Computed values

Crystal	Theory	d_C–C of the adsorbed species [Å]
CH3CH2CH3_ads on rhodium (100)	rev-vdW-DF2	1.52